DFT results

Formula; Symmetry; System; Method; Average binding energy per Na atom [eV]; V_avg for 100% Na extraction [V]; Volume expansion on Na insertion, relative to the empty host [%]; ΔE vs. competing phases (all Na extracted) [meV per atom]; Energy relative to competing phases after complete removal of sodium [meV per atom]
Na4Cu2NiF10; P21; element: Na; r2SCAN; 5.39; 5.39; 36.1; 53; 53